DFT results

Ba2Mg2SeS3 [Pmm2], +2% uniaxial strain parallel to [001]
functional: DD-r2SCANH
calculated band gap E_g: 3.72 eV

Sn4P7N [R3]
functional: DFT-HSE06
calculated band gap E_g: 0.00 eV

BeHgZnS3 [Imm2], +0.75% (100) biaxial strain
functional: DFT-HSE06
calculated band gap E_g: 2.30 eV

VS (vanadium monosulfide) [Pnma], +2.25% shear, axes [001] and [100]
functional: DFT-HSE06
calculated band gap E_g: 0.00 eV

BeCd2Te3 [P3m1]
functional: GW (G₀W₀@r2SCAN)
calculated band gap E_g: 2.09 eV

BaZnAsH [P3m1], using the BaZnPH cell parameters
functional: AM05
calculated band gap E_g: 1.18 eV

Zr2AgAl [I4/mmm], on the lattice of Zr2ZnAl
functional: DFT-HSE06
calculated band gap E_g: 0.00 eV

CdHg3ZnSe5 [Imm2]
functional: DFT (LDA)
calculated band gap E_g: 0.00 eV